[r²SCAN] Pd4NiAgSn2 [P4/nmm]: crystallographic density D_x = 10.84 g/cm^3, average nearest-neighbour interatomic distance = 2.757 angstrom, cell length a = 4.175 angstrom, lattice parameter c = 14.58 angstrom, mean distance d_avg of the 8 nearest atoms from the Ni site = 2.719 angstrom
[mTASK] GeNaSb [#186]: electron effective mass = 0.26 m₀